DFT results

PBEsol predicts that the band of the O-H stretch of OH bonded to Si (one mode per cell) at the reacting site before the step O-SiMe3* + ZrCp(NMe2)3 → O-Zr(C5H5)(NMe2)2* + SiMe3(NMe2) (earlier: SiMe3(NMe2) binds at O-H and loses NMe2 as HNMe2) on alpha-cristobalite SiO2 (101) surface carrying 4.9 × 10¹⁴ single silanols/cm² (in-plane cell area of 1.6 nm²) (remark: not checked against measurements; rough, from few k-points) has a per-cell infrared absorption intensity summed over x and y in the surface plane of 250 km/mol.

rev-vdW-DF2 gives the band of the bend of SiH bonded to three Si (4 modes per cell) at the reacting site before the step O-H* + O-MoO2Cl* → (O)2MoO2* + HCl (earlier: MoO2Cl2 binds at O-H and loses Cl as HCl) on Si(100)-(2×1) with 0.5 ML OH and 0.5 ML H (one of each on every dimer, OH all on one side of the row) (in-plane cell area of 1.2 nm²) (remark: not checked against measurements) an IR intensity per cell with the field normal to the surface of 0.7 km/mol.